formula  space group  theory  cell volume per atom [A^3/atom]
trigonal InGa4AlSb6  P3m1, no. 156  LDA  28.9